{"compound": "W₂TaAl₂LiN₆", "space_group": "Cmc2₁", "method": "r²SCAN", "formation energy [eV per atom]": -1.01}
{"compound": "(0001) Ir₃Co₂ surface", "space_group": "P6₃/mmc", "method": "r²SCAN", "surface energy [J/m²]": 1.85}